Computed values

## cubic Cs$_2$ThCl$_6$ (Fm-3m), substitutional potassium impurity at the cesium site, 1 of 8 replaced
DFT (r2SCAN) results
energy of substitution: 0.54 eV

## rhombohedral Y$_8$Ge$_3$TeSe$_4$ (R-3m), substitutional iodine impurity at the selenium site (site 1 of 2), 1 of 8 replaced
DFT-PBEsol results
energy of substitution: 2.34 eV

## orthorhombic titanium oxybromide (Pmmn), substitutional chlorine impurity at the bromine site, 1 of 8 replaced
DFT (LDA) results
remark: doubtful: it includes the strain energy of another functional's geometry
energy of substitution: -0.46 eV

## hexagonal Zr$_5$Si$_4$ (P6$_3$/mcm), substitutional arsenic impurity at the silicon site (13-fold site), 1 of 16 replaced
hybrid DFT (HSE06) results
energy of substitution: -0.89 eV

## triclinic Pd$_2$BiO$_4$ (P-1), substitutional indium impurity at the bismuth site, 1 of 4 replaced
DFT (r2SCAN) results
energy of substitution: -0.31 eV

## trigonal CdGeTeO$_6$ (P312), substitutional fluorine impurity at the oxygen site, 1 of 18 replaced
SCAN+rVV10 results
remark: doubtful: it includes the strain energy of another functional's geometry
energy of substitution: 0.18 eV

## triclinic Nb$_3$S$_5$ (P1), substitutional tantalum impurity at the niobium site (site 3 of 6), 1 of 12 replaced
r2SCAN+SOC results
remark: doubtful: it includes the strain energy of another functional's geometry
energy of substitution: 0.19 eV

## orthorhombic Mg$_2$CuGa$_8$ (Cmmm), substitutional zinc impurity at the gallium site (site 2 of 3), 1 of 24 replaced
DFT-PBEsol results
energy of substitution: 0.05 eV

## trigonal magnesium iodide (P3m1), substitutional tellurium impurity at the iodine site (site 3 of 6), 1 of 24 replaced
PET-OMat-S+D3(BJ) (machine-learned potential) results
energy of substitution: 2.17 eV

## monoclinic Ca$_2$Ir$_2$GaAl (C2/c), substitutional gold impurity at the iridium site, 1 of 8 replaced
DFT-PBEsol results
remark: doubtful
energy of substitution: -0.33 eV

## rhombohedral MgPb$_3$S$_2$Se$_2$ (R3m), substitutional bismuth impurity at the lead site (next to 6 S), 1 of 12 replaced
optB88-vdW results
remark: doubtful: it includes the strain energy of another functional's geometry
energy of substitution: 1.32 eV

## wolframite-type indium vanadate (P2/c), substitutional carbon impurity at the oxygen site (4-fold site), 1 of 32 replaced
mBEEF results
remark: doubtful: it includes the strain energy of another functional's geometry
energy of substitution: 5.83 eV

## 2H-TaSe2 (P63/mmc), I substituting for Se, 1 in 16
MACE-MPA-0 (machine-learned potential) results
remark: doubtful: it includes the strain energy of another functional's geometry
energy of substitution: 0.45 eV

## monoclinic Cd$_8$S$_5$Te$_3$ (Cm), substitutional nitrogen impurity at the sulfur site (site 5 of 5), 1 of 10 replaced
hybrid DFT (HSE06) results
remark: doubtful: it includes the strain energy of another functional's geometry
energy of substitution: 4.22 eV

## triclinic silver ditungstate (P-1), substitutional molybdenum impurity at the tungsten site (5-fold site), 1 of 8 replaced
r2SCAN+SOC results
remark: doubtful: it includes the strain energy of another functional's geometry
energy of substitution: 0.74 eV

## cubic ZrCu$_2$Ga (Fm-3m), substitutional aluminum impurity at the gallium site, 1 of 8 replaced
PET-OMAD-S (machine-learned potential) results
energy of substitution: -0.17 eV